Calculated properties

r²SCAN run on rock-salt LaTe, 4.5 GPa finished: density of states within about 0.2 eV of the Fermi level = 0.622 states/eV per atom, mean Fermi velocity = 7.168 10⁵ m/s, Drude plasma energy (mean over directions) = 5.263 eV, resistivity times mean free path, ρλ (mean over directions) = 13.43 10⁻¹⁶ Ω m²
r²SCAN run on B2 AlCo (remark: without LO-TO splitting) finished: highest zone-center phonon frequency = 348 cm-1